Calculated properties

Ta2Ni2Mg2O9 (10-12) surface (P-3c1) by r²SCAN+U → ionization potential 6.7 eV
Tl3LuIn2Se6 (C2/m) by DFT (r2SCAN) → computed direct gap Eg^dir 0.61 eV, computed SOC-corrected band gap 0.30 eV